DFT-PBEsol run on zirconium titanium niobium nitride Zr₂TiNbN₄ in I4/mmm finished: energy of formation = -1.7 eV per atom
PET-OMat-S (machine-learned potential) run on ordered PbS₀.₂Se₀.₆Te₀.₂ in I4mm finished: energy of formation = -0.5 eV per atom
AM05 run on ordered In₀.₂Ga₀.₈Sb₀.₄As₀.₆ in R3m (remark: doubtful: it includes the strain energy of another functional's geometry) finished: energy of formation = -0.2 eV per atom
DFT-PBEsol run on ScAu₂Cd intermetallic in Fm-3m finished: energy of formation = -0.6 eV per atom
DFT-HSE06 run on ordered Mg₀.₂₅Cd₀.₇₅O in P-43m (remark: doubtful: it includes the strain energy of another functional's geometry) finished: energy of formation = -1.4 eV per atom
DFT-HSE06 run on Hf₃ZrCN₃ in Pm-3m finished: energy of formation = -1.7 eV per atom
DFT-r2SCAN run on TiPtGa intermetallic in P6₃/mmc finished: energy of formation = -0.9 eV per atom
DFT-HSE06 run on strontium tin selenide SrSnSe₂ in Cm finished: energy of formation = -1.3 eV per atom
DFT (LDA) run on AuLiCu₂ intermetallic in P4/mmm finished: energy of formation = -0.2 eV per atom
RPA@r2SCAN run on alpha-W2C in P-3m1 finished: energy of formation = 0.0 eV per atom [lab value: formation enthalpy -26.4 kJ/mol (298 K)]
DFT-PBEsol run on TaAlCo₄ intermetallic in F-43m finished: energy of formation = -0.3 eV per atom
DFT-r2SCAN run on ordered In₀.₅Al₀.₅Si in P4/mmm finished: energy of formation = 0.4 eV per atom
OFR2 run on titanium tantalum carbide Ti₄TaC₄ in I4/m finished: energy of formation = -0.9 eV per atom
LAK run on InAuSn in I4/mmm (remark: doubtful: it includes the strain energy of another functional's geometry) finished: energy of formation = 0.1 eV per atom
WC run on MgCu₂SiS₂Se₂ in C2 finished: energy of formation = -0.6 eV per atom
BEEF-vdW run on Sr2CaAlN3 in P4/mmm finished: energy of formation = -0.7 eV per atom
SG4 run on MgPbZnSnTe₄ in P2/m finished: energy of formation = -0.4 eV per atom
DFT-r2SCAN run on ordered FrAu₃Se₀.₅S₁.₅ in Cm finished: energy of formation = -0.6 eV per atom
DFT (LDA) run on Ta₄Nb₂Mo₅W intermetallic in I4/mmm (remark: doubtful: it includes the strain energy of another functional's geometry) finished: energy of formation = -0.1 eV per atom
DFT-r2SCAN run on Ge2P3N in P21 finished: energy of formation = 0.2 eV per atom
optB86b-vdW run on Al₃BN₂P₂ in Pm (remark: doubtful: it includes the strain energy of another functional's geometry) finished: energy of formation = -0.8 eV per atom
TPSS run on CaCdBi intermetallic in I4/mmm (remark: doubtful: it includes the strain energy of another functional's geometry) finished: energy of formation = -0.5 eV per atom
r2SCAN+rVV10 run on TiPtSSe₃ in Pm (remark: doubtful: it includes the strain energy of another functional's geometry) finished: energy of formation = -0.9 eV per atom
PET-OMAD-S (machine-learned potential) run on MgPb₄S₄Se in C2/m finished: energy of formation = -0.7 eV per atom
DFT-PBEsol run on RbH₂SI in Pmma finished: energy of formation = -0.8 eV per atom
vdW-DF-C09 run on lanthanum magnesium germanide LaMg₄Ge₃ in P4/mmm finished: energy of formation = -0.4 eV per atom
optB88-vdW run on lithium copper aluminum sulfide LiCuAl₂S₄ in I-4 finished: energy of formation = -1.3 eV per atom
DFT-PBEsol run on zirconium tin oxide Zr₃SnO₈ in I-42m finished: energy of formation = -3.0 eV per atom
r2SCAN+D4 run on ordered InAs₀.₂₅Sb₀.₇₅ in Pmm2 finished: energy of formation = -0.2 eV per atom
DFT-PBEsol run on ScCuSeTe in R-3m finished: energy of formation = -0.9 eV per atom
optB88-vdW run on tantalum niobium nitride Ta₂NbN₃ in Ima2 (remark: doubtful: it includes the strain energy of another functional's geometry) finished: energy of formation = -1.4 eV per atom
mBEEF run on barium strontium calcium sulfide BaSrCaS₃ in C2/m finished: energy of formation = -2.4 eV per atom